Calculated properties

Formula & Space group & System & Method & Remark & Energy of substitution [eV] \\
\hline
MgInGaO4 & Imma & Si substituting for In, 1 in 4 & PBEsol & - & -1.66 \\
Mg$_4$SeTe$_3$ & R3m, rhombohedral & Br at the Se position (BrSe), 1 in 4 & AM05 & doubtful: it includes the strain energy of another functional's geometry & 1.43 \\
Ni$_2$BaAs$_2$O$_8$ & R$\bar{3}$, rhombohedral & In at the Ni position (InNi), 1 in 8 & HSE06 & doubtful: it includes the strain energy of another functional's geometry & 2.74 \\
Nb$_4$Pt$_5$Sn$_5$ intermetallic & P1, triclinic & Ni at the Pt position (NiPt) (7-fold site), 1 in 10 & SOGGA11 & doubtful: it includes the strain energy of another functional's geometry & 1.00 \\
PtPdNi$_3$ intermetallic & C2/m, monoclinic & Ag at the Pd position (AgPd), 1 in 6 & r²SCAN & - & 0.50 \\
BeZn4Te5 & R3m & Li substituting for Zn (site 3 of 4), 1 in 16 & r²SCAN & - & 0.03 \\
NbSeO$_5$ & P1, triclinic & Bi at the Nb position (BiNb) (6-fold site), 1 in 4 & HSE06 & - & 7.71 \\
CaZn$_2$GaSi (calcium zinc gallium silicide) & I$\bar{4}$m2, tetragonal & Pb at the Ga position (PbGa), 1 in 5 & MACE-MPA-0 (machine-learned potential) & - & 1.00 \\